Computed values

| Crystal | Case | Theory | Remark | Result |
|---|---|---|---|---|
| amorphous Ga-Zn-O with Ga:Zn = 1:1 | Zn atom (bonded to 4 O at 1.90 to 2.16 Å), no defects, quench #3 | r2SCAN with semicore states | such values missed their lab check; a learned potential made the glass | C_Q(⁶⁷Zn) -27.7 MHz |
| AlN | complex of a B substitutional on Al and a Zr substitutional on Al, charge 0, spin 1/2, about C1 symmetry, nucleus: Al with 4 N at 1.87 to 1.91 Å, 3.03 Å from the atom with the most spin | PBEsol on HSE06 geometries | - | ²⁷Al quadrupolar coupling constant -3.01 MHz; integrated spin magnetization in the atom's Voronoi volume 0.017 electrons |